Calculated properties

formula & symmetry & system & functional & result \\
\hline
Sn2InSb & I-42d, #122 & - & r²SCAN+rVV10 & energy of formation 0.01 eV per atom \\
Zr2AlGeSi2 & Amm2 & (015) surface & r²SCAN & surface energy 1.53 J/m² \\